We ran HSE06 with spin–orbit coupling on free holes in MgPSe₂S (C2/m) and found that its Seebeck coefficient at 300 K and a carrier concentration of 1e+18 cm⁻³ is 579 uV/K, its Seebeck coefficient at 300 K and a carrier concentration of 1e+19 cm⁻³ is 382 uV/K, its Seebeck coefficient at 300 K and a carrier concentration of 1e+20 cm⁻³ is 191 uV/K and its Seebeck coefficient at 300 K and a carrier concentration of 1e+21 cm⁻³ is 46 uV/K. When free holes in 4M-YSeF is calculated with r2SCAN with spin–orbit coupling, the Seebeck coefficient at 300 K and a carrier concentration of 1e+18 cm⁻³ is 462 uV/K, the Seebeck coefficient at 300 K and a carrier concentration of 1e+19 cm⁻³ is 268 uV/K, the Seebeck coefficient at 300 K and a carrier concentration of 1e+20 cm⁻³ is 102 uV/K and the Seebeck coefficient at 300 K and a carrier concentration of 1e+21 cm⁻³ is 28 uV/K. When mobile electrons in ScIn₃S₆ (R3) is calculated with r2SCAN with spin–orbit coupling, the Seebeck coefficient at 300 K and a carrier concentration of 1e+18 cm⁻³ is -439 uV/K, the Seebeck coefficient at 300 K and a carrier concentration of 1e+19 cm⁻³ is -246 uV/K, the Seebeck coefficient at 300 K and a carrier concentration of 1e+20 cm⁻³ is -90 uV/K and the Seebeck coefficient at 300 K and a carrier concentration of 1e+21 cm⁻³ is -58 uV/K. We ran r2SCAN with spin–orbit coupling on electrons in elpasolite Cs2KScCl6 (Fm-3m) and found that its Seebeck coefficient at 300 K and a carrier concentration of 1e+18 cm⁻³ is -751 uV/K, its Seebeck coefficient at 300 K and a carrier concentration of 1e+19 cm⁻³ is -552 uV/K, its Seebeck coefficient at 300 K and a carrier concentration of 1e+20 cm⁻³ is -354 uV/K and its Seebeck coefficient at 300 K and a carrier concentration of 1e+21 cm⁻³ is -154 uV/K. When electrons in MgInAlS4 (I-4) is calculated with r2SCAN with spin–orbit coupling, the Seebeck coefficient at 300 K and a carrier concentration of 1e+18 cm⁻³ is -349 uV/K, the Seebeck coefficient at 300 K and a carrier concentration of 1e+19 cm⁻³ is -165 uV/K and the Seebeck coefficient at 300 K and a carrier concentration of 1e+20 cm⁻³ is -47 uV/K. We ran HSE06 with spin–orbit coupling on electrons in orthorhombic-I HfO2 (Pbca) and found that its Seebeck coefficient at 300 K and a carrier concentration of 1e+18 cm⁻³ is -639 uV/K, its Seebeck coefficient at 300 K and a carrier concentration of 1e+19 cm⁻³ is -441 uV/K, its Seebeck coefficient at 300 K and a carrier concentration of 1e+20 cm⁻³ is -246 uV/K and its Seebeck coefficient at 300 K and a carrier concentration of 1e+21 cm⁻³ is -80 uV/K. We ran r2SCAN with spin–orbit coupling on free holes in ScAuSi (P6̄m2) (remark: The undoped crystal's own electrons and holes change the coefficient by 10 μV/K or more up to 10²⁰ per cm³ at 300 K, up to 10²⁰ at 600 K and up to 10²⁰ at 900 K, and the second set's often at heavier doping and lower temperature too. Those values, of which some even have their sign reversed, hang on the overlap, and on giving electrons and holes the same relaxation time. r2SCAN can close a real gap. HSE06 gives these bands no gap) and found that its Seebeck coefficient at 300 K and a carrier concentration of 1e+18 cm⁻³ is -3 uV/K, its Seebeck coefficient at 300 K and a carrier concentration of 1e+19 cm⁻³ is -3 uV/K, its Seebeck coefficient at 300 K and a carrier concentration of 1e+20 cm⁻³ is 0 uV/K and its Seebeck coefficient at 300 K and a carrier concentration of 1e+21 cm⁻³ is 6 uV/K. When mobile electrons in pyrochlore In₂Si₂O₇ is calculated with r2SCAN with spin–orbit coupling, the Seebeck coefficient at 300 K and a carrier concentration of 1e+18 cm⁻³ is -342 uV/K, the Seebeck coefficient at 300 K and a carrier concentration of 1e+19 cm⁻³ is -159 uV/K and the Seebeck coefficient at 300 K and a carrier concentration of 1e+20 cm⁻³ is -44 uV/K.